Simulation summary

The Ni–Pt antisite pair in PtNi7 (Fm-3m, cubic) (charge: 0) was studied in r²SCAN, where its formation energy of a close antisite pair equals 0.01 eV.
Pt and Si on each other's sites in SrPtSi (P213) (charge: 0) was studied in r²SCAN, where its formation energy of a close antisite pair equals 2.38 eV.
Ga and Te on each other's sites in Ga2TeSe2 (I41md) (charge: 0) was studied in r2SCAN+rVV10, where its formation energy of a close antisite pair equals 4.27 eV.
Within r²SCAN, the Cd–Zn antisite pair in ordered Cd0.25Zn0.75O (P3m1, trigonal) (charge: 0) is found to have a formation energy of a close antisite pair of -0.38 eV.
The Ag–In antisite pair in Ag3In2P3O12 (C2/c, monoclinic) (charge: 0) was studied in r²SCAN, where its formation energy of a close antisite pair equals 0.64 eV.
Within r²SCAN, Al and Ga on each other's sites in monoclinic GaAlO3 (C2/m) (charge: 0) is found to have a formation energy of a close antisite pair of 0.15 eV.
Within r²SCAN, the Ga–In antisite pair in ordered In0.8Ga0.2 (P4/nbm, tetragonal) (charge: 0) is found to have a formation energy of a close antisite pair of 0.22 eV.
Within r²SCAN, the As–In antisite pair in InPd5As (P4/mmm, tetragonal) (charge: 0) is found to have a formation energy of a close antisite pair of 2.35 eV.
Within r²SCAN, the Al–Cr antisite pair in AlCr2C MAX phase (charge: 0) is found to have a formation energy of a close antisite pair of 1.60 eV.
Within r²SCAN, the Si–Ti antisite pair in Ti3SiC2 (P63/mmc, hexagonal) (charge: 0) is found to have a formation energy of a close antisite pair of 3.60 eV.
Within r²SCAN, the O–Sc antisite pair in Gd2S3-type Sc2O3 (charge: 0) is found to have a formation energy of a close antisite pair of 9.24 eV.
The S–V antisite pair in 1T-VS2 (charge: 0) was studied in r2SCAN+rVV10 (remark: ends as another defect, in which an exchanged atom lies far from the site that it was given), where its formation energy of a close antisite pair equals 3.15 eV.